First-principles data

* reaction RuO(Cp)* → Ru(Cp)* + O* on Ru(10-11): r²SCAN+rVV10//rev-vdW-DF2 (remark: the same calculation in rev-vdW-DF2 missed its lab check) activation barrier from the adsorbed reactant 0.20 eV
* clean W(110) surface, HfCl4 adsorbed on a full inhibitor layer of trimethoxy(propyl)silane (bound by Si(nPr)(OMe)3 → SiC5H13O2* + CH2O* + ½ H2; 2.0 per nm²), 1.48 nm² cell: transition-state theory on r²SCAN+rVV10 (remark: not checked against measurements; with estimated vibrations) Arrhenius activation energy of molecular desorption (250 °C) 1.87 eV, log10 of the prefactor of molecular desorption in s⁻¹ (250 °C) 17.8, log10 of the rate constant of molecular desorption in s⁻¹ (150 °C) -4.5, log10 of the rate constant of molecular desorption in s⁻¹ (250 °C) -0.2, log10 of the rate constant of molecular desorption in s⁻¹ (350 °C) 2.7
* reaction NH* → H* + N* on Mo/N-terminated β-Mo2N(001): rev-vdW-DF2 (remark: this method missed its lab check) activation barrier from the adsorbed reactant 1.09 eV
* Y,Ga-codoped polar orthorhombic (Pca2_1) ZrO2 with Y on 6.25% and Ga on 6.25% of the cation sites and compensating vacancies on 3.12% of the O sites, stress-free, one quasi-random Zr28Y2Ga2O62 cell: r²SCAN+rVV10 (remark: not checked against measurements) lattice constant a 5.253 Å, lattice constant b 5.082 Å, lattice constant c 5.094 Å
* single bismuth atom on the (110) face of molybdenum: RPBE (remark: the same calculation in r2SCAN+rVV10 missed its lab check on barriers) hopping diffusion barrier in the easiest direction 0.455 eV
* gas-phase reaction SiI4 + NH3 → SiI3(NH2) + HI: ωB97M(2)//PBE0-D3(BJ) reaction enthalpy at 298 K 11.2 kJ/mol
* splitting of chemisorbed SiI3OH into adsorbed SiI2OH and an iodine adatom on Si-terminated Mo3Si(110): RPBE//rev-vdW-DF2 (remark: not checked against measurements) reaction energy (each species adsorbed separately) -0.64 eV
* CH3CHCH2* → CH2CHCH2* + H* on Si-precovered Co/Si-terminated CoSi(100) (15.4 Si/nm²), 1.17 nm² cell: harmonic transition-state theory on RPBE//rev-vdW-DF2 (remark: the surface itself rearranges; the layer rearranges into a higher form than its reference, and a lower one may exist; the barrier may be too high, as the path starts above the reactants' lowest state) log10 of the backward rate constant in s⁻¹ (300 °C, per site at unit coverages) 2.9
* NH3 overlayer on RhAl(110) with both Al and Rh exposed, 1.01 nm² cell: rev-vdW-DF2 (remark: at best metastable in rev-vdW-DF2) work function (5.9 per nm²) 2.59 eV, mean Bader charge per adsorbate (5.9 per nm²) -0.07 e
* wurtzite-type ZnO with lithium substituted on 16.7% and scandium on 16.7% of the cation sites, stress-free, one quasi-random Zn32Li8Sc8O48 cell: HSE06 (remark: not checked against measurements) longitudinal sound speed along c at open circuit 5.67 km/s
* fcc Cu, In on a lattice site adjacent to a lattice vacancy, in the lowest form on its migration path: PBEsol (remark: this method missed its lab check) relaxation volume 4.8 Å³
* P2_ads on rhodium (111): r²SCAN+rVV10//rev-vdW-DF2 (remark: the same calculation in rev-vdW-DF2 missed its lab check; a pose with a barely broken bond is lower; some starts fell apart, so it may be short-lived; the slab's lower magnetic state isn't used) formation energy (against PH3(g) and H2(g)) -3.81 eV
* a-Al2O3 on a-InGa3Zn2O8, model's only O atom bonded to two Ga, one Al and one In in the amorphous InGa3Zn2O8 in a stack: PBEsol on HSE06 geometries (remark: atoms' shifts narrowly missed their lab check; one small model of the interface) initial-state O 1s binding-energy shift (relative to the mean line inside the amorphous InGa3Zn2O8) 0.20 eV
* neutral Ag atom interacting with a neutral Lu atom in vacuum, lowest electronic state found, classical scattering by the repulsive part of the potential, by centre-of-mass energy: scalar-relativistic CCSD(T) (remark: not checked against measurements) momentum-transfer cross section (at 100 eV) 5.01 Å², momentum-transfer cross section (at 300 eV) 3.27 Å²
* LaSi2 (space group I41/amd), interstitial Si: r²SCAN (remark: not checked against measurements) effective formation energy (stoichiometric crystal at 300 °C) 2.57 eV
* InGaZnO4 in the amorphous state, Zn atom (neighbours O at 1.93, 1.98 and 2.02 Å; H at 1.66 Å; nearest metal Ga at 2.89 Å; 1.66 Å from the defect) at interstitial H (charge -1; as H on metal; nearest metals Zn at 1.7 Å, Zn at 1.7 Å, Ga at 2.2 Å, In at 2.8 Å and In at 3.0 Å): LAK on r²SCAN geometries (remark: such values missed their lab check; a learned potential made the glass; usually not the lowest form at this charge) quadrupole coupling C_Q of ⁶⁷Zn 16.1 MHz, field-gradient asymmetry η 0.53
* organosilicate glass (SiCOH) with one methyl group to each Si (modelled as Si22C22O33H66), reaction Si-CH3 + HF → Si-F + CH4 of one molecule with one Si-CH3 bond, at one 1.84 Å bond picked as typical, with the attacked Si bonded to 3 O and 1 C, and the leaving C to 3 H and 1 Si at angles of 110°, 111° and 112° to the bond: r²SCAN on r²SCAN+rVV10 geometries (remark: the same calculation in r2SCAN+rVV10 missed its lab check on reaction energies; the glass is a bond-switching model) reaction energy (from the free gas and the empty glass, with the by-product removed to the gas, negative if favourable) -1.74 eV
* a-In2O3:F_i, charge -1, as a fluoride ion, with F bonded to In at 2.15 Å, In at 2.19 Å: r²SCAN (remark: a learned potential made the glass) highest harmonic wavenumber of the defect's atoms, with the host held 364 cm-1, Bader charge of that F -0.80 e
* clean Ge(001)-(2×1) apart from the reaction site, reaction SiH2* → Si* + H2(g) (elimination from an adsorbed fragment; the group's H leaves with one of its own H atoms) bridging the two atoms of one dimer (Ge and Ge), 2.56 nm² cell: HSE06-D3(BJ)//r²SCAN+rVV10 (remark: not checked against measurements) reaction energy (to the separated products) 1.36 eV, reaction energy (to the adsorbed products, before desorption) 1.28 eV, desorption energy of the gaseous product 0.08 eV
* YOsB2 (space group Pnma), r2SCAN structure, axes b < a < c: r²SCAN with spin–orbit coupling product ρλ of resistivity and mean free path (constant mean free path, along a) 47.2 ×10⁻¹⁶ Ω m², product ρλ of resistivity and mean free path (constant mean free path, along b) 47.7 ×10⁻¹⁶ Ω m², product ρλ of resistivity and mean free path (constant mean free path, along c) 56.6 ×10⁻¹⁶ Ω m², product ρλ of resistivity and mean free path (constant mean free path, from the conductivity's mean over directions) 50.2 ×10⁻¹⁶ Ω m²
* the aqueous cleavage of the Si-Ge bond of SiHF2-GeH3 (a cluster model of SiGe) by F⁻, 3 further explicit waters, etchant at 1 mol/L, associative path: r²SCAN-D4/SMD//B3LYP-D4 (remark: this method missed its lab check; no saddle was found, so a constrained structure stands in for it; in ωB97M-V/SMD it lies below a neighboring minimum, so is no barrier from that side) Gibbs energy of the first transition state relative to the separated reactants (Si-F forms, 25 °C) 25.9 kJ/mol
* cubic BN, C replacing B, in its lowest form at each charge: r²SCAN (remark: not checked against measurements) relaxation volume (charge -1, Fermi level at the valence band top) 3.6 Å³, relaxation volume (charge -1, Fermi level at the conduction band bottom) 3.1 Å³, slope of the formation energy with tensile biaxial strain in the (001) plane (charge -1, Fermi level at the valence band top, minimum over orientations) -169 meV/%, slope of the formation energy with tensile biaxial strain in the (001) plane (charge -1, Fermi level at the valence band top, maximum over orientations) -77 meV/%, slope of the formation energy with tensile strain under uniaxial stress along [110] (charge -1, Fermi level at the valence band top, minimum over orientations) -131 meV/%, slope of the formation energy with tensile strain under uniaxial stress along [110] (charge -1, Fermi level at the valence band top, maximum over orientations) 33 meV/%
* hydroxylated monoclinic HfO2(-111), with 2.3 terminal OH and 2.3 bridging OH per nm², reaction O-H* + O-Hf(NEt2)3* → (O)2Hf(NEt2)2* + HNEt2 (later ligand exchange; following O-H* + Hf(NEt2)4 → O-Hf(NEt2)3* + HNEt2; the grafted Hf is bonded to two O of the surface), 1.31 nm² cell: transition-state theory on RPBE//r²SCAN+rVV10 (remark: r2SCAN+rVV10 missed its lab check on barriers; a higher saddle may lie on the way; the products lie above the transition state) log10 of the rate constant of crossing the barrier in s⁻¹ (100 °C) 8.4, log10 of the rate constant of crossing the barrier in s⁻¹ (200 °C) 9.4, log10 of the rate constant of crossing the barrier in s⁻¹ (300 °C) 10.0, log10 of the rate constant of crossing the barrier in s⁻¹ (400 °C) 10.5
* gas-phase ion-pair formation e⁻ + Mo(iPrCp)H2 → Mo(iPrCp)H⁺ + H⁻ + e⁻: B2GP-PLYP-D3(BJ)//ωB97X-D3(BJ) (remark: not checked against measurements; a ground state's spin is unsure) thermochemical threshold energy at 0 K 8.25 eV
* AlN(0001) fully covered by NH2 and NH3 in a 3:1 ratio, one per top Al site, reaction N-H* + Hf(MeCp)2Me(OMe) → N-Hf(MeCp)2(OMe)* + CH4 (Hf(MeCp)2Me(OMe) = methoxo(methyl)bis(methylcyclopentadienyl)hafnium), 1.00 nm² cell, gas at 10 Pa: transition-state theory on optB88-vdW//r²SCAN+rVV10 (remark: r2SCAN+rVV10 missed its lab check on sticking probabilities; an approximate top, which may be no true saddle; the polar slab has an unscreened field; the saddle may be that of another motion) Arrhenius activation energy of the reaction from the adsorbed state (250 °C) 2.06 eV, log10 of the rate constant of the reaction from the adsorbed state in s⁻¹ (250 °C) -8.5, log10 of the reverse rate constant in s⁻¹ (250 °C) -2.8, log10 of the reaction probability per collision (250 °C) -17.5
* AlBrCl* → AlBr* + Cl* on Al/Sc-terminated Al3Sc(111): optB88-vdW//rev-vdW-DF2 (remark: this method puts whole depositions too far uphill) reaction energy (each species adsorbed separately) -0.05 eV
* I_P point defect in unsupported 1L black phosphorus: rev-vdW-DF2 (remark: depends on the cell's size; not checked against measurements) formation energy when neutral (from solid I and black P) 1.18 eV, formation energy when neutral (with P from the monolayer itself and the rest from the elements) 1.29 eV
* bare RuAl(110), Cl atom (bonded to Mo, and to Ru of the surface) of intact adsorbed MoOCl4, coverage 1.00 per nm²: r²SCAN ΔSCF on r²SCAN+rVV10 geometries (remark: not checked against measurements; at best metastable, as a reacted form is lower) core-level Cl 2p3/2 binding-energy shift (relative to Cl bonded to Mo in gaseous MoOCl4, after adding the adsorbate-free surface's work function) -2.80 eV, initial-state part of the Cl 2p3/2 shift (relative to Cl bonded to Mo in gaseous MoOCl4, after adding the adsorbate-free surface's work function) -0.33 eV, final-state (screening) part of the Cl 2p3/2 shift (relative to Cl bonded to Mo in gaseous MoOCl4, after adding the adsorbate-free surface's work function) -2.47 eV
* the gas-phase dissociative ionization e⁻ + SnF4(thf) → SnF3(thf) + F⁺ + 2 e⁻, thf: tetrahydrofuran: r²SCAN-D4//ωB97X-D3(BJ) (remark: not checked against measurements) thermochemical threshold energy at 0 K 22.30 eV
* bare TiN (100) substrate, surface Ti atom (bonded to 5 N, and to F of the adsorbate; level with the adsorbate-free surface's top heavy atom; one of 4 alike) beside the adsorbed product of the step MoF6 → MoF5* + F*, coverage 0.86 per nm²: r²SCAN ΔSCF on r²SCAN+rVV10 geometries (remark: its lab check passed, but had no case like this; the program warned about the relaxation's electronic state; may be in another magnetic state; the product may have lower forms; may include a change of magnetic state) core-level Ti 2p3/2 binding-energy shift (relative to the substrate's own line) -0.98 eV, final-state (screening) part of the Ti 2p3/2 shift (relative to the substrate's own line) -1.41 eV
* gaseous NClBr2, name: dibromochloroamine: ωB97X-D3(BJ) Hirshfeld charge on the N atom -0.11 e, Hirshfeld charge on the Cl atom 0.02 e, Hirshfeld charge on each Br atom 0.05 e
* Ga2O3 in the amorphous state, O atom (bonded to 3 Ga at 1.91 to 1.93 Å), defect-free, quenched sample 4: r²SCAN with semicore states (remark: such values missed their lab check; a learned potential made the glass) quadrupole coupling C_Q of ¹⁷O 3.63 MHz